Computed values

1. BiPbRh6As3 in P-6m2: the learned potential PET-MAD, at its own relaxed structure and not DFT's volume from machine-learning force field relaxation without DFT refinement 16.72 Å³ per atom, formation energy E_f from a purely MLIP-based relaxation -0.327 eV/atom, distance to the convex hull for the structure optimised solely with a machine-learnt potential 106 meV/atom
2. La2C2Te in P3121: DFT-PBEsol formation enthalpy -0.78 eV/atom
3. LuNbN2 in P63/mmc: DFT-r2SCAN theoretical density 10.55 g/cm³, E_hull (compound itself excluded from the hull) -39 meV/atom, cohesive energy 6.83 eV/atom
4. TiMoP4 in Cm: DFT-r2SCAN theoretical density 4.93 g/cm³, cohesive energy 4.66 eV/atom, density of states at the Fermi level 0.046 per eV per atom
5. Heusler AlHfRu2: anisotropic Eliashberg theory in PBEsol T_c (aniso. Eliashberg) 0.5 K
6. Ta3Rb4SbO12 in R3m: DFT-r2SCAN max. k_t² 30.1 %, piezoelectric charge coefficient d_33 along the direction of its maximum 42.5 pC/N, highest longitudinal piezoelectric stress constant 8.30 C/m2, maximum e31,f 5.84 C/m2, maximum longitudinal piezoelectric voltage coefficient 42.8 mV m/N, maximum energy harvesting figure of merit e31,f²/ε 33.2 GPa
7. PbIrKH6 in F-43m: G₀W₀@r²SCAN (with r²SCAN's spin-orbit coupling added) theoretical spin-orbit-corrected G0W0 minimum direct gap 3.34 eV, theoretical G0W0+SOC direct–fundamental gap difference 0.17 eV
8. α-CaAlF5 in C2/c: r²SCAN, of the electrons alone, at long wavelengths refractive index 1.399, refractive index anisotropy (Δn) 0.005